Crystal	System	Method	Shortest bond from adsorbate C to surface Ru [Å]
C₂H₂ on Ru(0001) bearing a (2×2) quarter layer of O at hcp sites	intact molecule, surface coverage 0.99 nm^-2	RPBE	2.05